First-principles data

[r²SCAN] melt-quenched amorphous InGaZnO₄ (quench rate 270 K/ps), O atom (bonded to 2 In and 2 Zn; 3.65 Å from the defect) at interstitial H (charge +1; as a hydroxyl; nearest metals Ga at 2.5 Å, In at 2.7 Å, Zn at 3.0 Å, In at 3.2 Å and Ga at 3.6 Å) (remark: not checked against measurements; a learned potential made the glass; without the cell's charged background, about 0.2 eV higher per unit of positive charge; with the core hole its sign may differ): O 1s binding energy shift in the initial-state approximation, relative to the O mean in the pristine film = 0.12 eV, initial-state contribution to the O 1s binding energy shift, referenced to the same atom with no defect present = -0.17 eV